With optB88-vdW//rev-vdW-DF2, we obtain for CH3CH(CH3)OH adsorbed on Ru(0001) precovered with 0.6 cymene per nm² (1.59 nm² cell, cymene: p-cymene) (remark: the same calculation in rev-vdW-DF2 missed its lab check on clean surfaces) an E_ads (negative if bound) of -0.94 eV.
Calculations on the reaction Te-O + H2O → Te-OH + H-O of one molecule with one Te-O bond in amorphous TeO2 network (at one 2.02 Å bond picked as typical, with the attacked Te bonded to 4 O, and the leaving O to 2 Te at an angle of 119° to the bond) with transition-state theory on r²SCAN+rVV10 (remark: not checked against measurements; a learned potential made the glass; the attacked bond doesn't fully break; no tunnelling or back reaction) yield a log10 of the attempt frequency in s⁻¹ at 25 °C, including the zero-point energy factor of 14.7, a log10 of the reaction rate constant k in s⁻¹ at 400 °C, starting from the molecular precursor state beside the bond of 7.6, a log10 of the rate in s⁻¹, normalized per bond, at the equilibrium gas loading for 1 bar and 400 °C of -1.5, a log10 of the attempt frequency in s⁻¹ at 400 °C, including the zero-point energy factor of 13.9, a log10 of the reaction rate constant k in s⁻¹ at 900 °C, starting from the molecular precursor state beside the bond of 10.0 and a log10 of the rate in s⁻¹, normalized per bond, at the equilibrium gas loading for 1 bar and 900 °C of 1.2.
Calculations on an O atom (neighbours In at 2.06 Å (which has 5 O), In at 2.09 Å (6 O), In at 2.15 Å (6 O)) in amorphous indium zinc oxide with an atomic In:Zn ratio of 2:1 (defect-free, quenched sample 7, 1 eV broadening, energy scale calibrated to ZnO's measured peak) with r²SCAN with a full core hole (remark: not checked against measurements; a learned potential made the glass) yield a σ_peak (O K-edge absorption, 1st of 4 peaks) of 0.99 Mb, a σ_abs at O K-edge peak 2 of 4 of 0.75 Mb, a σ_abs at the 3rd of 4 O K-edge peaks of 0.48 Mb and a maximum cross-section of the 4th of 4 peaks in the O K-edge absorption spectrum of 0.39 Mb.
Calculations on gaseous In(CH2SiMe3)Cl2 (name: dichloro(trimethylsilylmethyl)indium) with binary-encounter-Bethe (BEB) theory on G0W0 levels//ωB97X-D3(BJ) (remark: not checked against measurements) yield a total ionization cross section at an incident electron energy of 12 eV of 0.641 Å², a total ionization cross section at an incident electron energy of 15 eV of 3.76 Å², a total ionization cross section at an incident electron energy of 20 eV of 10.2 Å², a total ionization cross section at an incident electron energy of 30 eV of 18.7 Å², a total ionization cross section at an incident electron energy of 50 eV of 25.4 Å² and a total ionization cross section at an incident electron energy of 70 eV of 26.5 Å².
With DD-PBE0 on HSE06 geometries, we obtain for the Sn–W complex (Sn_Hf–W_Hf) in monoclinic HfO2 (charge -1, spin 1/2, about C1 symmetry, nucleus: O with 3 Hf at 2.09 to 2.20 Å and 1 Sn at 2.39 Å, 4.11 Å from the atom with the most spin) (remark: this charge is never the stable one; may be spin-contaminated) an isotropic hyperfine interaction with the oxygen-17 nucleus of 55.0 MHz, an anisotropic ¹⁷O hyperfine coupling constant b (A∥ = a + 2b) of 5.43 MHz, an e²qQ/h for ¹⁷O of -1.14 MHz and a Voronoi spin population of the atom of -0.050 electrons.
Calculations on a surface O atom (bonded to H and Ga, and to Al of the adsorbate; donating an H bond to O; level with the adsorbate-free surface's top heavy atom; one of 2 alike) beside the adsorbed product of the step O-H* + AlMe3 → O-AlMe2* + CH4 on GaN(0001) surface with 3/4 of the topmost Ga atoms terminated by OH and the remaining 1/4 by H2O (coverage 0.95 per nm²) with HSE06 ΔSCF on r²SCAN+rVV10 geometries (remark: its lab check passed, but had no case like this; the slab has an unscreened polarization field; the surface is metastable, as it has a lower form; the slab's own field lowers the top's lines by roughly 0.2 eV against the substrate's; the product may have lower forms) yield a BE(O 1s) relative to E_vac of the surface prior to adsorption (single-line experimental calibration) of 537.00 eV.
With rev-vdW-DF2//r²SCAN+rVV10, we obtain for the reaction Cu* + Cl* + 2 CO(g) → Cu vacancy + CuCl(CO)2(g) at a top Cu atom (originally bonded to 3 Cl) on CuCl (110) (1.60 nm² cell) (remark: not checked against measurements; the whole slab distorted, so it may not be the real surface) an overall ΔE per removed atom of 0.04 eV.
Calculations on a single Ta adatom on uncoated InP(110) with r²SCAN+rVV10 (remark: a lower site may have been missed; the adatom is metastable, as it's lower once it enters or rearranges the surface; it lies within the top layers, so is no ordinary adatom) yield a shortest interatomic distance to P at the equilibrium adsorption site (lowest in energy) of 2.33 Å, a zad − z_top(clean) at the lowest-energy site of -0.47 Å, a net atomic charge from Bader analysis at the most stable site of 1.32 e and an abs(ms) of the adatom from Hirshfeld partitioning, lowest-energy adsorption site of 0.11 μ_B.
With r²SCAN+rVV10, we obtain for the etch step F(g) → F (on its neighbour Si), with the surface's Si-Si parted (the first reaction of F• near the C-Si back bond of (*Si)CF3; once the site has reacted with 2 F2; C in place of the reacting Si atom) on (2×1)-reconstructed Si(100) carrying one F on every dimer atom (1.18 nm² cell) (remark: not checked against measurements) an energy change from the separated reactants to the product of -3.55 eV.
Calculations on Be on C's site in 4H-SiC (P63mc) (4H polytype, charge -1, spin 1/2, on the quasi-cubic site of C, about Cs symmetry, nucleus: Si with 4 C at 1.86 to 1.90 Å, 4.81 Å from the atom with the most spin, mean of 2 alike) with PBEsol on HSE06 geometries yield a Voronoi spin population of the atom of 0.006 electrons.
With rev-vdW-DF2, we obtain for Al(C2H5)3 adsorbed on Al-terminated RuAl(100) carrying 2.5 preadsorbed C2H5C5H4 per nm² (1.61 nm² cell) a total net Bader charge summed over the adsorbate atoms of -0.01 e, a ΔWF on adsorption of 0.51 eV and a highest unscaled harmonic adsorbate frequency ω_max of 2981 cm^-1.
Calculations on the Ti-N bond cleavage of TiF3-NH2 by aqueous HO2⁻ with retention of its O-O bond, as a cluster model of the oxidised surface of a nitride of Ti (3 further explicit waters, etchant at 1 mol/L, an alternative to the lowest path found, a path on which the metal first binds the new group) with ωB97M-V/SMD//B3LYP-D4 (remark: this method missed its lab check; the metal has fewer neighbors than in many solids, so may react far more easily than its film; the metal may hold too few waters; ωB97M-V's barriers on metals are below measured ones) yield a ΔG‡ at 25 °C (maximum rise in G from the reactants or any prior minimum) of 46.5 kJ/mol.
Calculations on the etch step (*O)3SiF + HF(g) + NH3(g) → (*O)2SiF2 + *OH + NH3(g) (HF breaking the Si-O back bond, with NH3 as the proton's relay) on amorphous SiO2 with a free OH density of 1.4 nm⁻² (at the Si that starts bonded to F at 1.58, O at 1.63, O at 1.63 and O at 1.65 Å, whose 1.65 Å bond breaks, 1.45 nm² cell) with RPBE//r²SCAN+rVV10 (remark: r2SCAN+rVV10 missed its lab check on barriers; a barrierless path may exist; a higher saddle may lie on the way; one patch of a glass that a learned potential made; one site of one small amorphous model; the saddle covers only a later part of the step; the surface is metastable, as it has a lower form) yield an E(TS) − E(adsorbed reactants) of 0.17 eV, an energy of the transition state with respect to the infinitely separated reactants of -0.42 eV and a maximum energy increase from any state to any later state along the reaction path, counting desorption of 0.32 eV.
With r²SCAN-D4//ωB97X-D3(BJ), we obtain for the gas-phase dissociative electron attachment e⁻ + MnEt(CO)4 → MnEt(CO)3⁻ + CO (remark: not checked against measurements; the double hybrid and the other functionals disagree) a thermochemical onset at 0 K of -0.11 eV.
With DD-RSH-CAM, we obtain for Zn-site Nb in ZnSe a shortest Nb–Se bond length, q = +3 of 2.40 Å, a displacement of Nb from the lattice site in charge state +3 of 0.07 Å, a shortest Nb–Se bond length, q = +2 of 2.46 Å, a displacement of Nb from the lattice site in charge state +2 of 0.07 Å, a shortest Nb–Se bond length, q = +1 of 2.53 Å and a displacement of Nb from the lattice site in charge state +1 of 0.06 Å.
Calculations on cubic BN (F-43m) with S at 3.12% of the N positions and a dopant density of 2.7 × 10²¹ /cm³ (periodic array of neutral dopants, at the undoped r2SCAN lattice, no spin-orbit coupling) with HSE06 on r²SCAN geometries (remark: not checked against measurements) yield an EF − EC of 0.755 eV.
With r²SCAN+rVV10, we obtain for an unsupported (001) thin film of brookite-phase TiO2 with 6 cation layers (indexed on a 9.2 × 5.4 × 5.1 Å cell, with 1 × (3 O replaced by 2 N) on each face per 50 Å² cell) (remark: not checked against measurements) an avg. bond length of surface N (CN = 3) of 1.91 Å, an average Bader charge of surface N_3c of -1.36 e, an avg. bond length of surface N (CN = 4) of 2.01 Å, an average Bader charge of surface N_4c of -1.48 e, an avg. bond length of surface O (CN = 2) of 1.84 Å and an average Bader charge of surface O_2c of -1.11 e.
Calculations on AlCl3(ad) → AlCl2(ad) + Cl(ad) on Al/Co-terminated CoAl(110) precovered with 17.6 × 10¹⁴ Co atoms/cm² (0.91 nm² cell) with harmonic transition-state theory on optB88-vdW//rev-vdW-DF2 (remark: the same calculation in rev-vdW-DF2 missed its lab check on clean surfaces' barriers; an adsorbed state may be short-lived; it may split as it lands; no saddle was found on the path; may be too fast, as any rise to the separated fragments isn't counted; further bonds break past the saddle) yield a log10 of the rate constant of the forward reaction in s⁻¹ at 200 °C of 11.0, a log10 of the rate constant of the forward reaction in s⁻¹ at 300 °C of 11.5 and a log10 of the rate constant of the forward reaction in s⁻¹ at 400 °C of 11.8.
Calculations on an extra La atom in amorphous SiO2 of ordinary density, built by bond switching (charge +1, mean over cells' lowest sites) with DFT (r2SCAN) (remark: this method missed its lab check; the glass is a bond-switching model) yield a NN distance around La of 2.12 Å.
Calculations on a Mo atom (bonded to 2 O and 2 Cl, and to O of the surface) of intact adsorbed MoO2Cl2 on clean wurtzite ZnO(10-10) (coverage 0.75 per nm²) with r²SCAN ΔSCF on r²SCAN+rVV10 geometries (remark: not checked against measurements; partly dissociated, with a bond stretched by over 18%; at best metastable, as a reacted form is lower; less sure for a transition metal in a compound) yield a ΔEB(Mo 3d5/2), initial-state part (vs. Mo bound to 2 O and 2 Cl in gas-phase MoO2Cl2) of -0.06 eV.
Calculations on an Al-on-N antisite in AlN (net spin 1 μB at charge +3 and 0 μB at charge +2, in a metastable form at charge +2) with hybrid DFT (HSE06) (remark: one charge is never the lowest (negative U)) yield a (3+/2+) level relative to the valence band maximum of 2.49 eV and a (3+/2+) level's depth below the conduction band minimum of 3.10 eV.
Calculations on the product complex of the gas-phase ligand exchange SiH2(CH3)(N(CH3)2) + Al(CH3)3 → SiH(CH3)2(N(CH3)2) + AlH(CH3)2 (singlet) with ωB97M-V//ωB97X-D3(BJ) (remark: not checked against measurements) yield a H_rel (298 K, separated reactants as zero) of -114.7 kJ/mol.
Calculations on the reaction of HF with Ge(SiH3)(OH)F–SiH3 (model compound for SiGe) that cleaves the Ge–Si linkage in aqueous solution (3 further explicit waters, etchant at 1 mol/L, associative path) with ωB97M-V/SMD//B3LYP-D4 (remark: this method missed its lab check; the change with temperature is unreliable; ωB97M-V's barriers for Ge and SiGe are far above those from measured etch rates) yield a ΔG‡ at 80 °C (maximum rise in G from the reactants or any prior minimum) of 167.7 kJ/mol and a log10 k (Eyring, per bond, k in s⁻¹, 80 °C, 1 M etchant) of -11.9.
Calculations on the aqueous conversion of [Ti(C6H6O7)(OH)(H2O)2] (distorted octahedral, doublet, ligand bound by 1 alcohol OH and 2 carboxyl O, protonated at carboxyl O and coordinated alcohol O) to [Ti(C6H5O7)(H2O)3] (octahedral, doublet, ligand bound by 1 alcohol O and 2 carboxyl O, protonated at carboxyl O) (balanced by liquid water; ligand, in any protonation state: citrate) with ωB97M-V/SMD//B3LYP-D4 with no outer waters (remark: not checked against measurements) yield a standard Gibbs energy change at 25 °C of 0.1 kJ/mol.
With RPBE//rev-vdW-DF2, we obtain for the reaction Rh(EtCp)(chd)* → Rh(EtCp)* + chd* on Rh(111) precovered with 1.3 (EtCp) per nm² (1.57 nm² cell, chd: 1,3-cyclohexadiene) (remark: a lower path may have been missed; only an estimate, as no saddle converged; the reactant is unbound in this method, so this means little) a barrier height from the adsorbed reactant to the transition state of 3.62 eV.
With PBEsol on rescaled r²SCAN geometries, we obtain for an additional N atom in a-Ta75Si25 (in one cell, at the highest saddle of the easiest endless path, with nearby atoms Si 1.82, Ta 2.12, Ta 2.14, Ta 2.36, Ta 2.44, Ta 2.65 Å away, without zero-point energy) (remark: not checked against measurements; the glass itself settled at a site, which makes this unsure; a most stable site has a host atom moved to another place, and a lower one may have been missed; for H in metallic glasses such barriers are mostly above the measured ones; a learned potential made the glass) an Ea for diffusion of 2.67 eV.
With DFT (r2SCAN), we obtain for the La–Ti complex (La_Hf–Ti_Hf) in ordered Hf0.5Zr0.5O2 (Pc) (an ordered alloy, in its lowest form at each charge) (remark: not checked against measurements) a lowest of the three principal elastic dipole components, charge -1, Fermi level pinned to the VBM (positive = lattice dilation) of 11.4 eV, a second-largest principal value of the elastic dipole tensor Pij at q = -1 with the Fermi level at the valence band edge (positive sign for expansion) of 13.6 eV and a largest elastic dipole eigenvalue at charge -1, Fermi energy at the valence-band maximum (positive if the lattice expands) of 22.3 eV.
With DFT (r2SCAN), we obtain for an O atom (bonded to 4 In; 3.67 Å from the defect) at interstitial H (charge -1; as H on metal; nearest metals In at 1.9 Å, In at 2.0 Å, In at 2.8 Å, In at 3.3 Å and In at 3.6 Å) in amorphous form of In2O3 (remark: not checked against measurements; a learned potential made the glass; usually not the lowest form at this charge; without the cell's charged background, about 0.2 eV higher per unit of positive charge; with the core hole its sign may differ) an O 1s binding energy shift in the initial-state approximation, relative to the O mean in the pristine film of -0.24 eV and an initial-state oxygen 1s core-electron binding energy minus that of the same atom without the defect of -0.08 eV.
Calculations on Ca on Al's site next to a vacancy of O in alpha-Al2O3 (R-3c) (charge 0, spin 1/2, about C1 symmetry, nucleus: Ca with 5 O at 2.09 to 2.44 Å, part of the defect, 3.03 Å from the atom with the most spin) with hybrid DFT (HSE06) (remark: the isotropic part lacks core polarization) yield an A_iso(⁴³Ca) of -77.8 MHz and an anisotropic ⁴³Ca hyperfine constant b (A∥ = a + 2b) of -7.29 MHz.
Calculations on the AbbA BccB-stacked GaSe-type In2SeTe bilayer, upper layer Se-In-In-Te and lower layer Te-In-In-Se from the bottom (sites lettered from the bottom, anions in capitals) with r²SCAN+rVV10 (remark: not checked against measurements) yield a VBM energy at 0.12 of the way from Γ to K, with the vacuum level above the slab set to zero of -5.447 eV, a projected weight of the highest-energy valence band state on layer 1 from the bottom of 53 %, a projected weight of the highest-energy valence band state on layer 2 from the bottom of 47 %, a vacuum-aligned CBM at the Gamma point (top-side vacuum reference) of -4.202 eV, a wavefunction weight on layer 1 from the bottom at the conduction band edge Ec of 45 % and a wavefunction weight on layer 2 from the bottom at the conduction band edge Ec of 55 %.
With r²SCAN+rVV10, we obtain for the etch step (*Ge)SiH3 + HCl(g) → *GeH + SiH3Cl(g) (HCl breaking the last Si-Ge back bond) on Ge(111), with one H on each top Ge atom (1.25 nm² cell) (remark: its k-points omit Γ, so the gap may be too wide) a lowest unoccupied energy level of the slab relative to vacuum after the reaction step and removal of any gaseous product of -3.20 eV.
Calculations on gaseous ZnCl(iPr-amd) (name: chloro(N,N'-diisopropylacetamidinato)zinc) with G0W0@ωB97X-D3(BJ)//ωB97X-D3(BJ) yield a binding energy of occupied level 1 counted down from the HOMO, degenerate levels counted once of 8.1 eV.